Crystal & Case & Functional & Remark & Result \\
\hline
La_Si in the vicinity of the Si$_{4}$O$_{5}$N$_{2}$/Si(001) interface & distance to interface 2 = 1.5 Å, in a-Si$_{4}$O$_{5}$N$_{2}$, nearest neighbors 1 × N, 3 × O & TASK & one site in one model; the same calculation in HSE06 missed its lab check & transition level above valence band of Si (0/-1) 0.29 eV \\
O interstitial near the interfaces of ZrO$_{2}$ on SiO$_{2}$ on Si(001) & 1.5 Å into the amorphous SiO2 from interface 3, the second interface of SiO2 with ZrO2, bonded to 1 O + 1 Si at charge 0, bonded to 2 Si at charge -2 & HSE06 & one site in one model; one charge is only metastable; not converged with the cell's size; this method missed its lab check & transition level above valence band of Si (0/-1) -0.25 eV; transition level below conduction band of Si (0/-1) 1.37 eV; transition level above valence band of amorphous ZrO2 (0/-1) 3.05 eV; transition level below conduction band of amorphous ZrO2 (0/-1) 2.01 eV; transition level above valence band of amorphous SiO2 (0/-1) 3.58 eV; transition level below conduction band of amorphous SiO2 (0/-1) 3.89 eV \\
interstitial hydrogen near the interface between Si$_{2}$N$_{2}$O and Si(001) & 2.7 Å into Si from interface 1, 1 N bond(s) at q = +1, 1 Si bond(s) at q = -1 & HISS & one site in one model; a metastable level in HSE06; the same calculation in HSE06 missed its lab check & transition level above valence band of Si (0/-1) 0.97 eV \\
a Si vacancy with added 4 H near the interface of Si3N4 on Si(001) & 1.2 Å into the Si from interface 1 & TASK & one site in one model; one charge is only metastable; the same calculation in HSE06 missed its lab check & transition level above valence band of Si (+1/0) -0.78 eV \\